Simulation summary

| Formula | Space group | Method | Calculated minimum direct band gap [eV] | measured |
|---|---|---|---|---|
| lithium phosphide (LiP) | P3₂21 | DFT-HSE06 | 1.19 | - |
| rutile (TiO₂) | - | DFT-HSE06 | 3.36 | smallest direct gap 3.2 eV (rutile) |
| K2TiWO6 | Fm-3m | DFT-HSE06 | 2.58 | - |
| Mg1 Sb2 Te4 | R-3m | DFT-HSE06 | 0.95 | - |
| Ti₂Ir₂ZnSn₂ intermetallic | I-42d | DFT-HSE06 | 1.36 | - |
| cesium copper cadmium sulfide (CsCuCdS₂) | I-4m2 | DFT-HSE06 | 2.40 | - |
| silver copper tantalum sulfide (Ag₂CuTaS₄) | P-42m | DFT-HSE06 | 3.30 | - |
| inverse perovskite LiBaH₃ | - | DFT-HSE06 | 3.65 | - |